First-principles data

Compound & Symmetry & Theory & Calculated energy gap [eV] \\
\hline
monoclinic Fe$_{2}$SrO$_{4}$ & P2$_{1}$/m & r²SCAN & 1.3 \\